Q: What does DFT-r2SCAN give for B in place of Si at the interface of NiSi2(001) on Si(001) (1.69×10¹⁴ per cm²) (remark: a nearly equal site gives another shift; the reference site may not be converged; an idealized interface; this method failed its lab check)?
A: The segregation energy (from the interior of Si) is -0.62 eV, the segregation energy (from the interior of NiSi2) is -1.03 eV and the partition energy (inside NiSi2 less inside Si) is 0.41 eV.

Q: What does DFT-HSE06 give for carbon substituted for arsenic at the interface of AlAs grown on GaAs(001) (1.56×10¹⁴ per cm²)?
A: The segregation energy (from the interior of GaAs) is -0.46 eV, the segregation energy (from the interior of AlAs) is -0.14 eV and the partition energy (inside AlAs less inside GaAs) is -0.32 eV.

Q: What does DFT-HSE06 give for N replacing Si at the interface between C49-TiSi2(010) and Si(001) (1.69×10¹⁴ per cm²) (remark: another sort of site lies lower; the contact is strongly strained; an idealized interface; the same calculation in r2SCAN failed its lab check)?
A: The segregation energy (from the interior of Si) is -2.49 eV, the segregation energy (from the interior of C49-TiSi2) is -2.64 eV and the partition energy (inside C49-TiSi2 less inside Si) is 0.15 eV.

Task: estimate the DFT-HSE06 result for Sb impurity on a mixed (Ge,Si) site at the interface between PtSi(110) and Si0.5Ge0.5(111) (1.25×10¹⁴ per cm²) (remark: the reference site may not be converged; a lone dopant may differ; an idealized interface; the same calculation in r2SCAN failed its lab check).
Answer: segregation energy (from the interior of Si0.5Ge0.5) -1.14 eV, segregation energy (from the interior of PtSi) -1.83 eV and partition energy (inside PtSi less inside Si0.5Ge0.5) 0.69 eV

Task: estimate the DFT-r2SCAN result for Zn substituting for Al or Ga at the Al0.5Ga0.5As/GaAs(001) interface (1.56×10¹⁴ per cm²).
Answer: segregation energy (from the interior of GaAs) 0.03 eV, segregation energy (from the interior of Al0.5Ga0.5As) -0.12 eV and partition energy (inside Al0.5Ga0.5As less inside GaAs) 0.15 eV

Q: What does DFT-HSE06 give for Ti5Si3(10-11)/Si(001) interface with Te substituted for Si (1.69×10¹⁴ per cm²) (remark: the contact is strongly strained; a lone dopant may differ; an idealized interface; the same calculation in r2SCAN failed its lab check)?
A: The segregation energy (from the interior of Si) is -1.49 eV and the segregation energy (from the interior of Ti5Si3) is -0.63 eV.

Q: What does DFT-r2SCAN give for SiO2/Si(111):As_Si, interface site, graded model (0.65×10¹⁴ per cm²) (remark: a nearly equal site gives another shift; an idealized interface; this method failed its lab check)?
A: The segregation energy (from the interior of Si) is -0.02 eV.

Task: estimate the DFT-r2SCAN result for O interstitial at the NiGe(212)/Ge(001) interface (0.78×10¹⁴ per cm²) (remark: another sort of site lies lower; the contact is strongly strained; an idealized interface; this method failed its lab check).
Answer: segregation energy (from the interior of Ge) -0.75 eV and segregation energy (from the interior of NiGe) -1.90 eV

Task: estimate the DFT-HSE06 result for TiSi(010)/Si(110) interface with In substituted for Si (1.59×10¹⁴ per cm²) (remark: the contact is strongly strained; the reference site may not be converged; an idealized interface; the same calculation in r2SCAN failed its lab check).
Answer: segregation energy (from the interior of Si) -1.77 eV, segregation energy (from the interior of TiSi) -2.67 eV and partition energy (inside TiSi less inside Si) 0.90 eV

Q: What does DFT-r2SCAN give for GaAs on Ge(001) with Si incorporated on Ge sites at the interface (0.78×10¹⁴ per cm²)?
A: The segregation energy (from the interior of Ge) is -0.07 eV and the shift of the band offsets (GaAs less Ge) is -0.02 eV.

Task: estimate the DFT-r2SCAN result for beryllium substituting for gallium at the Pt(001)/GaAs(001) interface (0.78×10¹⁴ per cm²) (remark: a nearly equal site gives another shift; the reference site may not be converged; an idealized interface; this method failed its lab check on Si and Ge).
Answer: segregation energy (from the interior of GaAs) -0.26 eV

Q: What does DFT-r2SCAN give for scandium impurity on the Ti site at the 4H-SiC(0001)/Ti3SiC2(0001) interface (0.76×10¹⁴ per cm²) (remark: an idealized interface; this method failed its lab check on Si and Ge)?
A: The segregation energy (from the interior of Ti3SiC2) is 0.12 eV and the shift of the electron barrier (doped less clean) is 0.04 eV.

Task: estimate the DFT-r2SCAN result for C54-TiSi2(010)/Si(001) interface with B substituted for Si (1.35×10¹⁴ per cm²) (remark: another sort of site lies lower; the contact is strongly strained; the reference site may not be converged; an idealized interface; this method failed its lab check).
Answer: segregation energy (from the interior of Si) -1.00 eV, segregation energy (from the interior of C54-TiSi2) -1.92 eV and partition energy (inside C54-TiSi2 less inside Si) 0.92 eV

Task: estimate the DFT-HSE06 result for F_i at the TiC(111)/4H-SiC(0001) interface (3.05×10¹⁴ per cm²) (remark: the reference site may not be converged; a lone dopant may differ; an idealized interface; the same calculation in r2SCAN failed its lab check on Si and Ge).
Answer: segregation energy (from the interior of 4H-SiC) -4.23 eV, segregation energy (from the interior of TiC) -1.75 eV and partition energy (inside TiC less inside 4H-SiC) -2.48 eV

Task: estimate the DFT-r2SCAN result for Pb substituting for Ge or Si at the Si0.5Ge0.5/Si(001) heterointerface (0.84×10¹⁴ per cm²) (remark: the alloy is an ordered stand-in).
Answer: segregation energy (from the interior of Si) -0.05 eV, segregation energy (from the interior of Si0.5Ge0.5) -0.02 eV and shift of the band offsets (Si0.5Ge0.5 less Si) 0.00 eV

Q: What does DFT-r2SCAN give for In impurity on a mixed (Ge,Si) site at the interface between Ti5Si3(0001) and Si0.5Ge0.5(111) (1.88×10¹⁴ per cm²) (remark: another sort of site lies lower; the contact is strongly strained; an idealized interface; this method failed its lab check)?
A: The segregation energy (from the interior of Si0.5Ge0.5) is -1.42 eV, the segregation energy (from the interior of Ti5Si3) is -1.77 eV and the partition energy (inside Ti5Si3 less inside Si0.5Ge0.5) is 0.35 eV.

Task: estimate the DFT-HSE06 result for tellurium substituted for arsenic at the interface of Al0.25Ga0.75As grown on GaAs(001) (1.56×10¹⁴ per cm²).
Answer: segregation energy (from the interior of GaAs) 0.00 eV, segregation energy (from the interior of Al0.25Ga0.75As) -0.01 eV and partition energy (inside Al0.25Ga0.75As less inside GaAs) 0.01 eV

Task: estimate the DFT-r2SCAN result for Fe in place of Al, Ga or In at the interface of In0.5Al0.5As on In0.5Ga0.5As(001) (1.44×10¹⁴ per cm²).
Answer: segregation energy (from the interior of In0.5Ga0.5As) 0.01 eV, segregation energy (from the interior of In0.5Al0.5As) -0.07 eV, partition energy (inside In0.5Al0.5As less inside In0.5Ga0.5As) 0.08 eV and shift of the band offsets (In0.5Al0.5As less In0.5Ga0.5As) -0.01 eV

Task: estimate the DFT-r2SCAN result for Mn substituting for Al or Ga at the Al0.25Ga0.75N/GaN(0001) interface (2.85×10¹⁴ per cm²).
Answer: segregation energy (from the interior of GaN) -0.01 eV, segregation energy (from the interior of Al0.25Ga0.75N) -0.02 eV, partition energy (inside Al0.25Ga0.75N less inside GaN) 0.01 eV and shift of the band offsets (Al0.25Ga0.75N less GaN) 0.12 eV

Q: What does DFT-r2SCAN give for Si→As substitution at the TiC(111)∥4H-SiC(000-1) interface (3.05×10¹⁴ per cm²) (remark: a nearly equal site gives another shift; the reference site may not be converged; an idealized interface; this method failed its lab check on Si and Ge)?
A: The segregation energy (from the interior of 4H-SiC) is -0.15 eV.

Task: estimate the DFT-r2SCAN result for NiSi2(110) contact to Si(110) with sulfur substituted for silicon at the interface (1.59×10¹⁴ per cm²) (remark: an idealized interface; this method failed its lab check).
Answer: segregation energy (from the interior of Si) -1.32 eV, segregation energy (from the interior of NiSi2) -1.13 eV, partition energy (inside NiSi2 less inside Si) -0.19 eV and shift of the electron barrier (doped less clean) -0.09 eV

Task: estimate the DFT-r2SCAN result for interstitial Cu at the Ge/Si(111) interface (1.95×10¹⁴ per cm²) (remark: another sort of site lies lower).
Answer: segregation energy (from the interior of Si) 0.01 eV, segregation energy (from the interior of Ge) -0.59 eV and partition energy (inside Ge less inside Si) 0.60 eV

Task: estimate the DFT-r2SCAN result for Se_N at the Pt(311)/GaN(10-10) interface (2.02×10¹⁴ per cm²) (remark: the reference site may not be converged; a lone dopant may differ; an idealized interface; this method failed its lab check on Si and Ge).
Answer: segregation energy (from the interior of GaN) -3.10 eV

Q: What does DFT-HSE06 give for CoSi2(111)/Si(111) interface (type B) with Pt substituted for Co (1.95×10¹⁴ per cm²) (remark: the contact is strongly strained; an idealized interface; the same calculation in r2SCAN failed its lab check)?
A: The segregation energy (from the interior of CoSi2) is 0.50 eV.

Task: estimate the DFT-HSE06 result for P impurity on a mixed (Ge,Si) site at the interface between NiSi0.5Ge0.5(10-1) and Si0.5Ge0.5(111) (1.88×10¹⁴ per cm²) (remark: an idealized interface; the same calculation in r2SCAN failed its lab check).
Answer: segregation energy (from the interior of Si0.5Ge0.5) -1.48 eV, segregation energy (from the interior of NiSi0.5Ge0.5) -0.73 eV, partition energy (inside NiSi0.5Ge0.5 less inside Si0.5Ge0.5) -0.75 eV and shift of the electron barrier (doped less clean) 0.06 eV

Task: estimate the DFT-HSE06 result for interstitial O at the CoSi2(001)/Si(001) interface with half a monolayer of Co (1.69×10¹⁴ per cm²) (remark: the contact is strongly strained; an idealized interface; the same calculation in r2SCAN failed its lab check).
Answer: segregation energy (from the interior of Si) -0.48 eV, segregation energy (from the interior of CoSi2) -1.60 eV and partition energy (inside CoSi2 less inside Si) 1.12 eV

Task: estimate the DFT-r2SCAN result for N in place of As or P at the interface of In0.5Ga0.5As on InP(001) (0.72×10¹⁴ per cm²).
Answer: segregation energy (from the interior of InP) -0.01 eV, segregation energy (from the interior of In0.5Ga0.5As) -0.09 eV and shift of the band offsets (In0.5Ga0.5As less InP) -0.01 eV

Q: What does DFT-HSE06 give for Mg substituting for Ga or In at the In0.5Ga0.5As/InP(001) interface (1.43×10¹⁴ per cm²)?
A: The segregation energy (from the interior of InP) is -0.14 eV, the segregation energy (from the interior of In0.5Ga0.5As) is 0.07 eV and the partition energy (inside In0.5Ga0.5As less inside InP) is -0.21 eV.

Q: What does DFT-HSE06 give for sulfur substituting for arsenic at the Pd(001)/GaAs(001) interface (1.56×10¹⁴ per cm²) (remark: the reference site may not be converged; an idealized interface; the same calculation in r2SCAN failed its lab check on Si and Ge)?
A: The segregation energy (from the interior of GaAs) is -1.21 eV.

Q: What does DFT-r2SCAN give for SiO2/Si(111):In_Si, interface site, graded model (0.49×10¹⁴ per cm²) (remark: an idealized interface; this method failed its lab check)?
A: The segregation energy (from the interior of Si) is -0.07 eV and the potential step from the dopant (rise of SiO2's bands against Si's) is 0.06 eV.

Task: estimate the DFT-r2SCAN result for Al in place of Ge or Si at the interface of Ge on Si(001) (0.84×10¹⁴ per cm²).
Answer: segregation energy (from the interior of Si) -0.58 eV and segregation energy (from the interior of Ge) 0.10 eV

Q: What does DFT-HSE06 give for Sn_Si at the B-type CoSi2/Si(111) interface (1.95×10¹⁴ per cm²) (remark: the contact is strongly strained; an idealized interface; the same calculation in r2SCAN failed its lab check)?
A: The segregation energy (from the interior of Si) is -0.30 eV, the segregation energy (from the interior of CoSi2) is -0.98 eV and the partition energy (inside CoSi2 less inside Si) is 0.68 eV.